Crystal	Symmetry	Case	Theory	Remark	Result
Pd1 Rh2 Ru1	R3̄m, #166	-	r2SCAN-L	doubtful: it includes the strain energy of another functional's geometry	ΔE_f 0.02 eV/atom
Al1 Mg5 Sc6	Cmmm, #65	substitutional zinc impurity at the magnesium site (Zn_Mg) (next to 6 Mg and 8 Sc), 1 in 15	r2SCAN+D3(BJ)	-	substitution energy E_sub -0.53 eV
Mo3 Pb1	Pm3̄n, #223	-	MS-PBEl	-	D(E) averaged from about 0.4 eV below to about 0.4 eV above E_F 0.625 states/eV per atom
Nb4InB2P	P-6m2	(11-20) surface, 8.2 Å film	GGA-PBEsol	-	D(E) averaged from about 0.2 eV below to about 0.2 eV above E_F 0.512 states/eV per atom
Al1 Nb1 O6 Sr2	Fm3̄m, #225	substitutional gallium impurity at the aluminum site (Ga_Al), 1 in 4	MS-B86bl	doubtful: it includes the strain energy of another functional's geometry	substitution energy E_sub 3.29 eV
Ba2 Cl2 O2 Zn1	C2/m, #12	neutral oxygen monovacancy (V_O), 28-atom cell, from the pure elements	GGA-PBEsol	-	E_f 4.36 eV
As3 P2 Sb1 Sc3 Y3	Cm, #8	-	HISS+SOC	-	D(E) averaged from about 0.4 eV below to about 0.4 eV above E_F 0.068 states/eV per atom
Ag2 K1 Sb1 Se4 (100)	I4̄2m, #121	17.5 Å film	HSE06 hybrid DFT	doubtful: the cells may differ in a second way, such as a distortion that only some of them made, so their differences needn't come from the stated change	average nearest-neighbor distance ⟨d_NN⟩ 2.628 angstrom